First-principles data

Calculations on Ca4GeS5 in I4 with PBEsol yield a volume per atom of 22 Å³/atom.
Calculations on rhombohedral InAl$_3$As$_2$Sb$_2$ in R3m, #160 ((0001) biaxial strain, ε = +3%) with HSE06 yield a softest optical mode frequency at q = 0 (negative if unstable) of 43.82 cm-1.